According to BEEF-vdW, Co substituting for Pt in HfPtNi4 (F-43m) (1 in 4) (remark: doubtful: the run may have ended in a false, metastable or unconverged electronic or spin state) has an energy of substitution of 1.76 eV.
According to WC, a neutral germanium monovacancy in ordered Ge0.5Si0.5O2 (P21/c) (relative to the pure elements, supercell of 36 atoms) (remark: doubtful: it includes the strain energy of another functional's geometry) has a ΔE_f of 11.38 eV.
At the r²SCAN level, an antimony substitutional on phosphorus (3-fold site) in MgP2 (Cmce) (site fraction 1/48) shows an energy of substitution of 1.01 eV.
According to r2SCAN+rVV10, InPd4Sb3(010) (Imm2) (film thickness 11.2 Å) has a density of states N(E) averaged over approximately E_F ± 0.2 eV of 0.578 states/eV per atom.